Task: estimate the PBE+D3(BJ) result for Zr4S7Se (Pm).
Answer: density 4.112 g/cc, ⟨d_NN⟩ 2.564 Å, lattice constant a 6.321 Å, b lattice parameter 3.651 Å, unit-cell parameter c 11.70 Å and conventional-cell β 90.04 deg

Task: estimate the GGA-PBE result for TiZr2HfS8 (Amm2).
Answer: density 3.451 g/cc, ⟨d_NN⟩ 2.442 Å, lattice constant a 3.621 Å, b lattice parameter 9.997 Å and S-site bond length averaged over the 2 nearest neighbours 2.480 Å

Q: What does GGA-PBEsol give for Sr3GeSe4 (Pm-3m)?
A: The density is 4.824 g/cc, the ⟨d_NN⟩ is 3.038 Å, the lattice constant a is 6.075 Å and the Sr-site bond length averaged over the 6 nearest neighbours is 3.038 Å.

Q: What does GGA-PBEsol give for HfMgS3 (P4mm)?
A: The density is 4.016 g/cc, the ⟨d_NN⟩ is 2.424 Å, the lattice constant a is 4.890 Å, the unit-cell parameter c is 5.170 Å and the Mg-site bond length averaged over the 4 nearest neighbours is 2.536 Å.